Computed values

CaSb (10-10) in P63/mmc, No. 194, 16.4 Å thick
functional: MS-PBEl
remark: doubtful
E_vac − E_F: 2.8 eV